Relaxed structures from a DFT study of Ti on Hf's site in a stack of monoclinic HfO2(010) between Mo(110) electrodes

They can include metastable forms and reference structures, such as a clean host or a free molecule. Learned potentials proposed many of the starting structures, and made any amorphous part.

A periodic cell (Hf55Mo75O112Ti), relaxed in r2SCAN:
243
Lattice="10.59 0 0 -1.6816 10.0883 0 0.6864 0.2743 29.7696" pbc="T T T"
Mo 3.682 1.602 0.014
Mo 1.256 3.598 0.032
Mo 6.83 7.617 0.024
Mo 9.156 2.891 0.068
Mo 1.42 6.313 0.117
Mo 1.712 8.901 0.075
Mo 9.021 0.206 0.171
Mo 6.695 5.002 0.172
Mo 4.982 0.582 2.149
Mo 7.637 1.229 2.18
Mo -0.174 1.916 2.245
Mo 2.491 2.591 2.213
Mo 5.189 3.258 2.163
Mo 7.939 3.956 2.192
Mo 0.001 4.594 2.212
Mo 2.758 5.285 2.165
Mo 5.423 5.937 2.186
Mo 8.186 6.673 2.208
Mo 0.286 7.261 2.209
Mo 3.044 7.981 2.167
Mo 5.727 8.644 2.178
Mo 8.469 9.337 2.211
Mo 0.573 9.99 2.198
Mo 8.901 0.234 4.416
Mo 1.02 0.904 4.415
Mo 3.73 1.594 4.4
Mo 6.437 2.257 4.392
Mo 9.148 2.921 4.42
Mo 1.282 3.597 4.403
Mo 3.976 4.277 4.39
Mo 6.678 4.949 4.406
Mo 9.417 5.613 4.429
Mo 1.523 6.274 4.4
Mo 4.237 6.964 4.389
Mo 6.963 7.638 4.398
Mo -0.923 8.309 4.444
Mo 1.794 8.982 4.387
Mo 4.494 9.655 4.411
Mo 4.969 0.55 6.637
Mo 7.673 1.24 6.594
Mo 10.393 1.906 6.641
Mo 2.526 2.586 6.611
Mo 5.221 3.262 6.64
Mo 7.943 3.952 6.612
Mo 0.052 4.604 6.633
Mo 2.739 5.279 6.6
Mo 5.479 5.966 6.622
Mo 0.315 7.314 6.625
Mo 2.99 7.955 6.56
Mo 5.712 8.623 6.633
Mo 8.148 6.608 6.671
Mo 8.448 9.324 6.661
Mo 0.583 10.013 6.65
Mo 4.048 7.06 8.647
Mo 6.482 2.36 8.677
Mo 9.181 2.849 8.72
Mo 9.507 5.571 8.748
Mo 8.817 0.173 8.773
Mo 1.462 3.464 8.794
Mo -0.958 8.27 8.793
Mo 1.758 8.904 8.821
Mo 4.525 9.683 8.827
Mo 1.268 0.866 8.867
Mo 3.959 4.277 8.867
Mo 6.492 5.047 8.878
Mo 1.44 6.179 8.937
Mo 7.053 7.648 8.921
Mo 3.814 1.632 8.967
O 5.578 1.184 10.085
O 3.469 8.509 10.273
O 6.756 3.556 10.445
O 9.409 4.197 10.387
O 0.238 9.268 10.365
O 9.016 1.455 10.492
O 6.73 6.302 10.666
O 1.449 6.38 10.98
Hf 5.035 7.397 11.245
Hf -0.01 2.642 11.298
Ti 5.322 2.61 11.409
Hf -0.265 7.38 11.36
Hf 2.706 4.842 11.604
Hf 7.896 4.779 11.74
Hf 2.069 9.824 11.725
Hf 7.38 9.91 11.782
O 10.714 0.874 12.347
O 4.4 5.876 12.326
O 9.625 5.879 12.446
O 5.247 0.937 12.496
O 1.32 3.54 12.62
O 5.963 8.555 12.665
O 3.981 3.45 12.784
O 0.717 8.5 12.805
O 8.6 8.501 12.79
O 9.251 3.428 12.864
O 6.586 3.486 12.87
O 3.282 8.513 12.892
O 2.708 0.882 13.08
O 8.005 0.89 13.153
O 7.104 5.908 13.263
O 1.954 5.817 13.389
Hf -0.615 9.863 13.838
Hf 0.137 4.869 13.89
Hf 5.365 4.86 13.889
Hf 4.62 9.9 13.852
Hf 2.743 2.572 14.263
Hf 8.007 2.602 14.332
Hf 1.99 7.605 14.331
Hf 7.248 7.632 14.31
O 1.003 1.535 14.905
O 0.135 6.62 14.937
O 5.401 6.644 14.918
O 6.31 1.52 15.004
O 4.145 3.971 15.347
O 8.665 9.023 15.328
O 1.512 3.948 15.41
O 9.459 3.989 15.362
O 0.72 9.033 15.418
O 3.378 9.03 15.391
O 6.024 9.028 15.391
O 6.787 3.997 15.461
O 3.651 1.537 15.77
O 8.96 1.542 15.798
O 8.088 6.6 15.833
O 2.791 6.609 15.914
Hf 0.114 2.582 16.445
Hf 5.395 2.589 16.474
Hf -0.719 7.643 16.467
Hf 4.576 7.634 16.487
Hf 2.814 4.832 16.908
Hf 8.113 4.844 16.909
Hf 1.993 9.888 16.897
Hf 7.287 9.891 16.884
O 10.73 0.836 17.523
O 4.601 5.862 17.533
O 9.885 5.886 17.536
O 5.407 0.856 17.568
O 1.398 3.456 17.932
O 0.571 8.5 17.938
O 5.86 8.505 17.937
O 9.344 3.448 18.008
O 4.043 3.451 18.031
O 6.694 3.45 17.956
O 3.213 8.507 18.047
O 8.502 8.5 18.008
O 2.782 0.846 18.412
O 8.071 0.839 18.405
O 7.237 5.883 18.432
O 1.959 5.872 18.452
Hf -0.656 9.893 19.048
Hf 0.182 4.849 19.055
Hf 5.475 4.846 19.069
Hf 4.633 9.893 19.066
Hf 2.765 2.585 19.505
Hf 8.068 2.587 19.488
Hf 1.926 7.628 19.508
Hf 7.217 7.633 19.494
O 6.31 1.547 20.149
O 1.008 1.555 20.114
O 0.155 6.606 20.12
O 5.444 6.603 20.133
O 9.488 3.983 20.515
O 8.645 9.017 20.509
O 1.554 3.984 20.622
O 4.2 3.98 20.557
O 6.847 3.98 20.62
O 0.702 9.026 20.62
O 3.353 9.021 20.555
O 5.995 9.015 20.63
O 8.967 1.547 20.995
O 3.652 1.561 21.039
O 8.094 6.595 21.024
O 2.8 6.598 21.058
Hf 0.139 2.604 21.647
Hf -0.732 7.64 21.649
Hf 5.437 2.595 21.662
Hf 4.571 7.621 21.681
Hf 2.861 4.848 22.117
Hf 8.137 4.841 22.088
Hf 1.994 9.883 22.091
Hf 7.284 9.888 22.068
O 5.448 0.844 22.732
O 10.756 0.825 22.679
O 4.641 5.862 22.738
O 9.92 5.865 22.684
O 6.748 3.445 23.13
O 9.382 3.428 23.134
O 1.465 3.476 23.131
O 0.543 8.517 23.137
O 3.188 8.499 23.234
O 5.827 8.491 23.171
O 8.478 8.481 23.167
O 4.108 3.461 23.259
O 8.096 0.794 23.607
O 2.876 0.793 23.68
O 2.018 5.893 23.689
O 7.287 5.877 23.673
Hf 0.208 4.881 24.225
Hf -0.709 9.905 24.238
Hf 5.533 4.829 24.294
Hf 4.589 9.903 24.261
Hf 2.851 2.566 24.688
Hf 8.171 2.557 24.655
Hf 1.85 7.664 24.71
Hf 7.184 7.66 24.685
O 1.081 1.602 25.173
O 0.088 6.65 25.242
O 6.418 1.503 25.366
O 5.406 6.595 25.353
O 9.53 4.003 25.572
O 8.524 9.07 25.641
O 6.94 3.891 25.787
O 4.317 4.033 25.838
O 3.234 9.063 25.772
O 1.626 3.934 25.904
O 0.565 8.99 25.875
O 5.878 8.99 25.89
O 9.248 1.495 26.093
O 3.886 1.673 26.244
O 2.694 6.655 26.332
O 7.993 6.688 26.309
Hf 4.451 7.667 26.806
Hf 0.353 2.561 26.897
Hf 9.736 7.693 26.868
Hf 5.701 2.561 26.996
Hf 8.3 4.833 27.16
Hf 2.974 4.857 27.203
Hf 1.575 10.143 27.24
Hf 7.008 10.055 27.219
O 1.524 1.034 27.618
O 10.047 5.835 27.628
O 7.225 1.324 27.92
O 9.359 3.271 27.933
O 4.551 5.998 28.059
O 6.664 4.097 28.3
O 8.538 9.061 28.304
O 4.976 0.347 28.389
Mo 10.1 6.026 29.619
Mo 5.066 9.984 29.563
Mo 1.736 1.288 29.656
Mo 4.601 4.482 29.668
Mo 5.013 7.292 29.722
Mo -0.253 8.572 29.707
Mo 7.204 2.492 29.759
